Simulation summary

[HSE] cubic boron monoarsenide, boron monovacancy (V_B), charge state -3 (remark: from a small supercell, whose images affect the defect strongly; a lower structure may have been missed; this charge state may not be the stable one): distance of the 4 nearest-neighbour As atoms from the vacant lattice site = 1.96 angstrom